According to PET-OMat-S (machine-learned potential), tetragonal AlPd6Te (space group P4/mmm) (on the lattice of ScPd6Te) has a bulk modulus of 123 GPa. According to HSE06, Mg2InSbN4 (space group Pmn21) has a lattice constant a of 6.821 Å, a lattice constant b of 5.937 Å, a lattice constant c of 5.474 Å, a density of 5.112 g/cm³ and a mean distance to the nearest neighbour of 2.032 Å. According to SevenNet-l3i5 (machine-learned potential), tetragonal AlGaMg6 (space group P4/mmm) has a formation energy of -0.03 eV per atom. According to PET-OMat-S (machine-learned potential), tetragonal Al4Co2NbTa (space group P-4m2) has a formation energy of -0.22 eV per atom. At the SevenNet-l3i5 (machine-learned potential) level, Mg6SnAl (space group P4/mmm) shows an elastic constant C44 of 5.63 GPa, a Poisson's ratio (Hill average) of 0.412, a longitudinal speed of sound in a polycrystal of 4.359 km/s, a transverse speed of sound in a polycrystal of 1.683 km/s and an elastic Debye temperature of 203.1 K. According to r2SCAN, ZnTe (space group P63mc) (+1% biaxial strain in the (0001) plane) has a lattice constant a of 4.358 Å, a lattice constant c of 14.09 Å, a density of 5.533 g/cm³, a mean distance to the nearest neighbour of 2.651 Å, a shortest distance from Te to its first shell of neighbours of 2.644 Å and a longest distance from Te to its first shell of neighbours of 2.663 Å. Experimentally, unstrained ZnTe (cubic, F-43m) has a density of 5.51 g/cm³ (298 K). According to MACE-MPA-0 (machine-learned potential), hexagonal Fe3Ta4 (space group P6/mmm) has a bulk modulus of 205 GPa. At the PET-OMAD-S (machine-learned potential) level, cubic Ba4N2S (space group Fd-3m) shows a volume of 30.7 Å³ per atom. At the SevenNet-l3i5 (machine-learned potential) level, rhombohedral Cd5SSeTe3 (space group R3m) (R3m order with 14% unlike pairs) shows a volume of 32.9 Å³ per atom. At the MS1 level, hexagonal La3Mg3PdPt2 (space group P-62m) (+1% biaxial strain in the (0001) plane, other dimensions held) shows a density of states within about 0.2 eV of the Fermi level of 0.723 states/eV per atom, an energy relative to the unstrained cell of 2.070 meV/atom and a mean in-plane stress, positive in tension of 1.401 GPa. According to AM05, hexagonal AsMnRh (space group P-62m) (spins parallel) has a magnetic moment of 1.06 μB per atom. According to r2SCAN, trigonal CrN4RuTi2 (space group P3m1) has a density of 6.768 g/cm³, a mean distance to the nearest neighbour of 2.069 Å, a lattice constant a of 2.854 Å, a lattice constant c of 10.60 Å and a mean distance from the Ti site to its 6 nearest neighbours of 2.113 Å. At the HSE06 level, tetragonal Al7AsSb6 (space group I-4m2) shows a lattice constant a of 4.314 Å, a lattice constant c of 42.67 Å, a density of 4.157 g/cm³ and a mean distance to the nearest neighbour of 2.633 Å. At the PBEsol level, orthorhombic BMnOSb (space group Pmc21) (on the lattice of MnBAsO) shows a density of states within about 0.4 eV of the Fermi level of 0.322 states/eV per atom and a largest spin moment on one atom of 3.182 μB. According to r2SCAN+rVV10, tetragonal Al5CoRh4 (space group P4/mmm) has a volume of 12.8 Å³ per atom. According to r2SCAN, orthorhombic Co4GeHf2Si3 (space group Amm2) has a formation energy of -0.61 eV per atom.